Simulation summary

| formula | symmetry | case | theory | E_vac − E_CBM [eV] |
|---|---|---|---|---|
| Gd1 O5 Ti2 | Pbam, #55 | (100)-oriented surface, top layer 2 O, then Gd, from the bulk band edges | r2SCAN+U | 2.6 |
| Nb1 O8 Se2 Y1 | Cmce, #64 | (110)-oriented surface, top layer 3 O, then 3 O and OSe, from the bulk band edges | r2SCAN | 4.6 |
| Au1 Rh1 S2 | R-3m, #166 | (01-15)-oriented surface, top layer a half layer of Au, then S, from the bulk band edges | r2SCAN | 4.8 |
| B2 Ga1 O6 Sc1 | R-3, #148 | (10-14)-oriented surface, top layer O, then O and ScGaB2O2, from the bulk band edges | HSE06 | 2.2 |
| F6 Pt1 Zn1 | R-3, #148 | (11-26)-oriented surface, top layer 2 F (out of 3 F), then F (out of 3 F) and ZnPt, from the bulk band edges | HSE06 | 6.2 |
| Al1 In3 Sb4 | P-43m, #215 | (110)-oriented surface, top layer In2Sb2, then InAlSb2, from the bulk band edges | HSE06 | 4.1 |
| NiSnTeO6 | P-31c | (0001) surface, ending in Sn over 3 O, from the bulk band edges | r2SCAN+U | 4.9 |
| Ag1 As1 O5 Zr1 | C2/c, #15 | (11-1)-oriented surface, top layer O, then Zr, from the bulk band edges | HSE06 | 3.7 |
| Ga1 O3 Sc1 | P6_3cm, #185 | (21-30)-oriented surface, top layer a half layer of O, then 0.5 Ga (out of ScGaO), a half layer of O, ScGa0.5O2 (out of Ga1 O3 Sc1) and Ga1 O3 Sc1, from the bulk band edges | HSE06 | 2.3 |
| NaGaH4 | Cmcm | (010) surface, ending in 2 H over NaGa, from the bulk band edges | r2SCAN | 1.6 |
| Cd3 Mg1 Te4 | Amm2, #38 | (010)-oriented surface, top layer Cd2Te2, then MgCdTe2, from the bulk band edges | HSE06 | 4.0 |
| C14H18Cu2N2O14 | P-1 | (1-10) surface, ending in O (out of CO) over H (out of 3 H), half a plane of H, half a plane of O, half a plane of C, half a plane of O, half a plane of H, 2 H (out of 3 H), CO, C (out of CO) and C2H2, from the bulk band edges | r2SCAN+rVV10 | 5.2 |
| mitscherlichite (K2CuCl4·2H2O) | - | (101)-oriented surface, top layer H, then Cl, from the bulk band edges | r2SCAN | 4.2 |
| two-layer pseudowollastonite (CaSiO3) | C2/c, #15 | (11-1)-oriented surface, top layer O, then SiO, O and Ca, from the bulk band edges | r2SCAN | 1.9 |
| GdB3O6 | C2/c | (10-1) surface, ending in 2 O over B, from the bulk band edges | HSE06 | 0.6 |
| Ba1 Mn1 O4 Rb1 | Pnma, #62 | (210)-oriented surface, top layer O, then O, from the bulk band edges | HSE06 | 2.5 |
| Ag1 Cl1 O4 Pb4 | P4/n, #85 | (101)-oriented surface, top layer Pb, then Pb, from the bulk band edges | r2SCAN+rVV10 | 2.5 |
| beta-Zr2N2S | - | (10-12)-oriented surface, top layer Zr, then N, from the bulk band edges | r2SCAN | 2.6 |
| C16H12NiO12 | P-1, #2 | (102)-oriented surface, top layer H, then a half layer of H, O, O and CO2, from the bulk band edges | HSE06 | 3.7 |
| Pb7 Sn1 Te8 | Fm-3m, #225 | (100)-oriented surface, top layer Pb3SnTe4, then Pb4Te4, from the bulk band edges | HSE06 | 3.6 |
| La2 Mg1 O6 Pt1 | P2_1/c, #14 | (111)-oriented surface, top layer O, then 3 O, from the bulk band edges | r2SCAN | 2.9 |
| Bi2 O12 S3 | R-3, #148 | (0001)-oriented surface, top layer BiO3, then S3O3, from the bulk band edges | HSE06 | 2.5 |
| Al1 Ca3 P3 | Pnma, #62 | (001)-oriented surface, top layer a half layer of Ca, then Ca, from the bulk band edges | HSE06 | 1.2 |
| Cu2 S1 Se3 Si1 Zn1 | Cm, #8 | (110)-oriented surface, top layer a half layer of Se, then Zn, from the bulk band edges | r2SCAN | 4.1 |
| Ba1 O3 Zn2 | Immm, #71 | (001)-oriented surface, top layer BaO, then Zn, from the bulk band edges | r2SCAN | 0.8 |
| hexagonal K2MnF6 | - | (11-20)-oriented surface, top layer 2 F, then K2MnF2, from the bulk band edges | r2SCAN+U | 5.0 |
| Ba3 O2 S1 | P-3m1, #164 | (10-11)-oriented surface, top layer a half layer of S, then Ba, from the bulk band edges | r2SCAN | 2.0 |
| F6 Na2 Th1 | P321, #150 | (10-11)-oriented surface, top layer a half layer of F, then F and NaF, from the bulk band edges | HSE06 | 1.8 |
| SrB2S4 | P21/c | (001) surface, ending in Sr over BS, from the bulk band edges | HSE06 | 2.1 |
| B-type Sc2O3 | C2/m | (20-1) surface, ending in O over O and 2 Sc, from the bulk band edges | r2SCAN | 3.2 |
| Al1 Cu1 Ga4 Te8 | P-42m, #111 | (101)-oriented surface, top layer 2 Te, then 2 Ga, from the bulk band edges | HSE06 | 4.5 |
| CaZrO3 | R-3c | (10-14) surface, ending in O over CaZrO, from the bulk band edges | HSE06 | 1.6 |